Calculated properties

NaIn2GaI4 in P2/m, +0.75% uniaxial strain along [001] / mBJ / calculated smallest direct gap 1.841 eV
Ba2AsI in R-3m / PET-OMAD-S (machine-learned potential) / lowest optical phonon at the zone centre (negative if imaginary) 52.25 cm⁻¹ / mean lattice thermal conductivity at 300 K 1.072 W/(m K) / lattice thermal conductivity across the c axis at 300 K 1.237 W/(m K) / lattice thermal conductivity along the c axis at 300 K 0.742 W/(m K) / mean lattice thermal conductivity at 300 K with a single isotope of each element 1.073 W/(m K)